Computed values

Q: What does PBEsol give for Sn₂Ge₃S₂Se₃ [#160] (at p = 2 GPa)?
A: The computed band gap is 0.00 eV.

Q: What does GW (G0W0 from r2SCAN) give for MgCN₂ (magnesium cyanamide) [#166] ([0001] axis strained uniaxially by -1%)?
A: The computed band gap is 6.42 eV.